{"formula": "barium aluminum niobate", "sg": "Fm-3m", "xc": "SevenNet-l3i5+D3(BJ) (machine-learned potential)", "formation enthalpy [eV atom⁻¹]": -2.98}